Computed values

| formula | space group | system | theory | remark | result | observed |
|---|---|---|---|---|---|---|
| GePbCSn | P$\bar{4}$m2 | (001)-plane biaxial strain: -1.6% | PBE+D3(BJ) | doubtful | mean density of states in a window of roughly ±0.2 eV centred on E$_F$ 0.229 states/eV per atom; strain energy per atom 3.059 meV per atom | - |
| Ruddlesden-Popper MoSr$_2$O$_4$ | - | - | DFT-PBE | - | mean density of states in a window of roughly ±0.2 eV centred on E$_F$ 0.365 states/eV per atom | - |
| Nb$_2$HfCN$_2$ | P$\bar{3}$m1 | - | DFT-PBE | - | mean density of states in a window of roughly ±0.2 eV centred on E$_F$ 0.378 states/eV per atom | - |
| Ni$_3$In | Pmmm | - | DFT (LDA) | - | mean density of states in a window of roughly ±0.2 eV centred on E$_F$ 1.054 states/eV per atom; ⟨v$_F$⟩ 2.310 10⁵ m/s; largest atomic spin magnetic moment 0.001 Bohr magnetons | - |
| CdSnSe$_2$ | P4/mmm | in the unit cell of SnGeSe$_2$ | DFT-PBEsol | - | mean density of states in a window of roughly ±0.2 eV centred on E$_F$ 0.202 states/eV per atom; ⟨v$_F$⟩ 7.358 10⁵ m/s | - |
| γ-AlTi | - | - | DFT-r2SCAN | - | mean density of states in a window of roughly ±0.2 eV centred on E$_F$ 0.776 states/eV per atom; ⟨v$_F$⟩ 4.157 10⁵ m/s | - |
| Hf2NbTa2C5 | Imm2 | - | DFT-PBE | doubtful: the k-mesh, or the interpolation on it, may be too coarse | mean density of states in a window of roughly ±0.2 eV centred on E$_F$ 0.311 states/eV per atom | - |
| Zr$_2$Hf$_2$Si$_3$Ge | Pm | (001)-plane biaxial strain: +2.4% | DFT-PBEsol | - | mean density of states in a window of roughly ±0.2 eV centred on E$_F$ 0.276 states/eV per atom; strain energy per atom 15.76 meV per atom; average in-plane normal stress (+ tensile, − compressive) 6.045 GPa | - |
| CuTa | P4/nmm | - | DFT-PBE | - | mean density of states in a window of roughly ±0.2 eV centred on E$_F$ 0.946 states/eV per atom; ⟨v$_F$⟩ 3.157 10⁵ m/s | - |
| Na$_2$F$_3$ | R$\bar{3}$c | - | DFT-PBEsol | - | mean density of states in a window of roughly ±0.2 eV centred on E$_F$ 1.843 states/eV per atom | - |
| ZrHf$_2$La | Pmm2 | - | DFT-PBE | - | mean density of states in a window of roughly ±0.2 eV centred on E$_F$ 1.179 states/eV per atom; ⟨v$_F$⟩ 2.435 10⁵ m/s; Voigt–Reuss–Hill shear modulus 26.49 GPa; VRH-averaged elastic modulus E 69.90 GPa; Poisson's ratio (Hill) 0.319; polycrystalline P-wave velocity 3.261 km/s | - |
| HfTiCN | P4/mmm | (001)-plane biaxial strain: -1% | DFT-PBEsol | - | mean density of states in a window of roughly ±0.2 eV centred on E$_F$ 0.307 states/eV per atom; ⟨v$_F$⟩ 6.488 10⁵ m/s | - |
| ReMoS$_4$ | R3m | 3 GPa | vdW-DF-cx | - | mean density of states in a window of roughly ±0.2 eV centred on E$_F$ 0.597 states/eV per atom | - |
| Co$_2$CrTiSb$_2$ | R3m | uniaxially strained by +1.5% along [11$\bar{2}$0], zero transverse strain | DFT-PBEsol | - | mean density of states in a window of roughly ±0.2 eV centred on E$_F$ 0.560 states/eV per atom; spin polarization P close to the Fermi level 99.88 %; largest atomic spin magnetic moment 2.478 Bohr magnetons; strain energy per atom 2.534 meV per atom; uniaxial tensile stress (negative in compression) 3.417 GPa | - |
| Ni | - | (001)-plane biaxial strain: -1.5% | DFT-PBE | - | mean density of states in a window of roughly ±0.2 eV centred on E$_F$ 1.675 states/eV per atom; ⟨v$_F$⟩ 2.800 10⁵ m/s; spin polarization P close to the Fermi level -79.88 %; largest atomic spin magnetic moment 0.660 Bohr magnetons; strain energy per atom 4.486 meV per atom; average in-plane normal stress (+ tensile, − compressive) -4.259 GPa | unstrained Ni (fcc, Fm-3m): ordered moment 0.6 μB (for Ni, 0 K, neutron diffraction) |
| Li2TlPb | Fm-3m | - | DFT-PBE | doubtful | mean density of states in a window of roughly ±0.2 eV centred on E$_F$ 0.488 states/eV per atom; ⟨v$_F$⟩ 9.937 10⁵ m/s | - |
| W$_3$GeSi$_5$ | Fmm2 | - | DFT-PBE | doubtful | mean density of states in a window of roughly ±0.2 eV centred on E$_F$ 0.098 states/eV per atom | - |
| Cu$_2$Ir | P$\bar{3}$m1 | - | vdW-DF-cx | - | mean density of states in a window of roughly ±0.2 eV centred on E$_F$ 0.693 states/eV per atom | - |
| CuNi$_2$Co$_2$ | R3m | +1.5% (0001) biaxial strain, out-of-plane dimension fixed | DFT-PBEsol | - | mean density of states in a window of roughly ±0.2 eV centred on E$_F$ 1.084 states/eV per atom; spin polarization P close to the Fermi level -69.17 %; largest atomic spin magnetic moment 1.608 Bohr magnetons | - |
| Ca2Ge | P63/mmc | - | DFT (LDA) | - | mean density of states in a window of roughly ±0.2 eV centred on E$_F$ 0.093 states/eV per atom | - |
| NbZrPb$_2$O$_6$ | P4mm | - | TPSS | - | mean density of states in a window of roughly ±0.2 eV centred on E$_F$ 0.266 states/eV per atom | - |
| PtTiS$_4$ | P2/m | in the unit cell of CrPtS$_4$ | LAK | doubtful | mean density of states in a window of roughly ±0.2 eV centred on E$_F$ 0.066 states/eV per atom | - |
| Cu2CdPbO4 | P4mm | - | DFT (LDA) | - | mean density of states in a window of roughly ±0.2 eV centred on E$_F$ 0.288 states/eV per atom | - |
| ScB3N4 | P-6m2 | on the lattice of AlB3N4 | rVV10 | doubtful | mean density of states in a window of roughly ±0.2 eV centred on E$_F$ 0.172 states/eV per atom | - |